According to PBEsol, C (Fd-3m) (at 4 GPa) (remark: without LO-TO splitting) has a highest optical phonon frequency at Γ of 1317 1/cm. Measurements on C (diamond, Fd-3m) at ambient pressure find a highest zone-centre phonon of 1332 cm⁻¹ (single crystal, T2g, Raman).

According to PBEsol on HSE06 bands with spin–orbit coupling, antifluorite Rb₂Se (at p = 2 GPa) has a spherically averaged electron mobility μn (300 K) of 72.70 cm2/V·s.

At the r2SCAN level, AlCuTi₂ (I4/mmm) shows a theoretical band gap of 0.00 eV.

At the r2SCAN level, NbW (Pm3̄m) (same cell size and shape as WMo) shows a density of states within about 0.2 eV of the Fermi energy of 0.513 states/eV per atom, a ⟨vF⟩ of 9.183 10⁵ m/s, an intraband plasma frequency ωp (isotropic average) of 8.853 eV and an orientationally averaged ρλ figure of merit of 6.404 10⁻¹⁶ Ω m².

According to PBEsol, SrCd2Sb2 (P-3m1) (remark: without LO-TO splitting) has a highest optical phonon frequency at Γ of 140 1/cm.

According to PBEsol, shandite (Pb₂Ni₃S₂) has a B0 of 73 GPa.

According to HSE06@PBE, GaAl2P3 (I-4m2) has a theoretical band gap of 2.27 eV.

According to MACE-MPA-0 (machine-learned potential), calcite-type ZnCO₃ has a formation enthalpy of -1.58 eV/atom. When ZnCO3 (R-3c) is measured, the formation enthalpy is -812.78 kJ/mol (298.15 K).

At the PBEsol level, AlB2-type TiB2 (P6/mmm) (-1% biaxial strain in the (0001) plane) shows a lowest optical-branch frequency at the BZ center (negative for an imaginary mode) of 533.7 1/cm, a basal-plane ρe-ph at 300 K of 5.365 μΩ·cm, a phonon contribution to the c-axis resistivity at 300 K of 6.917 μΩ·cm, an electron-phonon coupling parameter of 0.105 and an electronic mean free path at T = 300 K of 42.95 nm. Experimentally, unstrained TiB2 (P6/mmm) has a resistivity of 6.7 μΩ cm (single crystal, 298 K, 16.5 and 90 deg to growth axis) and a resistivity of 6.5 μΩ cm (single crystal, along c, 293 K).

According to r2SCAN, AlBPSb (P3m1) has a formation enthalpy of -0.16 eV/atom.

At the PBEsol level, Al (under biaxial strain of -0.8% in the (111) plane) shows a cell length a of 4.004 Å, a mass density of 2.793 g/cc, an average distance from each atom to its closest neighbor of 2.816 Å, a min. Al–1NN distance of 2.816 Å, a longest Al bond length in the first coordination shell of 2.846 Å and a strain along the (111) plane normal of 0.790 %. Experimentally, unstrained Al (Fm-3m) has a = 4.05 Å (pure aluminum). Experimentally, unstrained Al (cubic, Fm-3m) has a density of 2.7 g/cm³ (293 K).

According to r2SCAN, TiAl (P6₃/mmc) has a V/N of 16.6 Å3/atom.